{"compound": "Cl-covered Si(001)-2×1", "system": "neutral N atom on Si's site, 2.36 nm² cell", "method": "rev-vdW-DF2//r2SCAN+rVV10", "remark": "r2SCAN+rVV10 missed its lab check", "segregation energy from the ninth atomic layer to the top atomic layer, with that site's Cl gone to the gas as ½ Cl2 (negative if favourable) [eV]": 0.16}